{"compound": "AlAsIn2Sb2", "space_group": "P3m1", "system": "+1% (0001) biaxial strain", "method": "PET-OMat-S (machine-learned potential)", "min. optical phonon freq. at Γ (imag. as negative) [cm⁻¹]": 34.07}
{"compound": "Hf2O6PbSr", "space_group": "Pmm2", "method": "PBE", "min. optical phonon freq. at Γ (imag. as negative) [cm⁻¹]": 40.97}
{"compound": "ordered Ga0.25Al0.75N", "space_group": "P-43m", "system": "+5.4% [001]/[110] shear strain", "method": "r²SCAN", "min. optical phonon freq. at Γ (imag. as negative) [cm⁻¹]": 248.0}
{"compound": "AlGa2Sb3", "space_group": "Imm2", "system": "P = 3 GPa", "method": "PET-MAD-S 1.6+D3(BJ) (machine-learned potential)", "min. optical phonon freq. at Γ (imag. as negative) [cm⁻¹]": 53.33}
{"compound": "Cd2Si2Y", "space_group": "P-3m1", "method": "PET-OMat-S (machine-learned potential)", "min. optical phonon freq. at Γ (imag. as negative) [cm⁻¹]": 74.48}
{"compound": "SbGaAl2N4", "space_group": "P3m1", "method": "PET-OMat-S (machine-learned potential)", "min. optical phonon freq. at Γ (imag. as negative) [cm⁻¹]": 53.23}
{"compound": "ordered PbHgSe0.5Te1.5", "space_group": "Pm", "method": "SevenNet-0 (machine-learned potential)", "min. optical phonon freq. at Γ (imag. as negative) [cm⁻¹]": 16.67}
{"compound": "OPb", "space_group": "P4/nmm", "system": "at the lattice parameters of SnO", "method": "PBE+D3(BJ)", "min. optical phonon freq. at Γ (imag. as negative) [cm⁻¹]": 94.30}
{"compound": "BiNbO4", "space_group": "Cmmm", "method": "PBEsol", "min. optical phonon freq. at Γ (imag. as negative) [cm⁻¹]": -174.0}
{"compound": "Al4Ba", "space_group": "I4/mmm", "system": "+1.5% (001) biaxial strain", "method": "PBE+D3", "min. optical phonon freq. at Γ (imag. as negative) [cm⁻¹]": 68.43}
{"compound": "Ge5Si", "space_group": "P3m1", "method": "PBE", "min. optical phonon freq. at Γ (imag. as negative) [cm⁻¹]": 56.46}
{"compound": "WZ InP", "system": "+4.5% [11-20]/[1-100] shear strain", "method": "Vashishta (force field)", "min. optical phonon freq. at Γ (imag. as negative) [cm⁻¹]": 68.80}
{"compound": "InGaPAs", "space_group": "Pmm2", "method": "PBE", "min. optical phonon freq. at Γ (imag. as negative) [cm⁻¹]": 64.73}
{"compound": "ordered Hf0.5Zr0.5S1.5Se0.5", "space_group": "P3m1", "system": "(0001)-plane biaxial strain: +3.6%, cell clamped out of plane", "method": "PBE+D3(BJ)", "min. optical phonon freq. at Γ (imag. as negative) [cm⁻¹]": 23.21}
{"compound": "AlGa2N3", "space_group": "R3", "method": "PBE", "min. optical phonon freq. at Γ (imag. as negative) [cm⁻¹]": 152.9, "mean electronic dielectric constant ε∞": 5.434, "static refractive index n(0) averaged over directions": 2.331, "birefringence Δn (ne − no)": 0.038}
{"compound": "ordered Mg0.75Zn0.25O", "space_group": "P4/mmm", "method": "rigid-ion Morse (force field)", "min. optical phonon freq. at Γ (imag. as negative) [cm⁻¹]": 145.6}